Mn_Zr in free-standing monolayer 1T-ZrS2 | r²SCAN+rVV10 (remark: the carrier is lower when delocalised; one charge is never the lowest in HSE06 (negative U); such values missed their lab check) | transition level above valence band (+2/+1): 0.32 eV | transition level below conduction band (+2/+1): 1.22 eV | transition level relative to the vacuum level (+2/+1): -6.48 eV | transition level above valence band (+1/0): -0.84 eV | transition level below conduction band (+1/0): 2.37 eV | transition level relative to the vacuum level (+1/0): -7.64 eV
monoclinic HfO2, substitutional silicon on the hafnium site | HSE06 (remark: the carriers may be the host's own; a charge may not be stable; the host's gap may be too narrow) | transition level above valence band (+4/+2): 0.49 eV | transition level below conduction band (+4/+2): 5.19 eV | transition level above valence band (+2/0): 1.12 eV | transition level below conduction band (+2/0): 4.56 eV